Simulation summary

According to PBEsol, Si: silicon with 2 Sb added and 1 Si removed, in charge state +1, structure 81d96f has an energy change from the start of -0.15 eV.